First-principles data

A sheet of La2GeBr2 was studied in LDA, where its ionization energy equals 4.8 eV.

Within GGA-PBE, a freestanding sheet of GeS is found to have an ionization energy of 5.1 eV.